Simulation summary

RbKCl₂(110) surface [Fm3̄m], 8.1 Å slab by HSE06 → calculated bandgap energy 5.3 eV
Zr₅TaRu₈Al₂ [P2/m] by PET-OMat-S (machine-learned potential) → V/N 16 Å³ per atom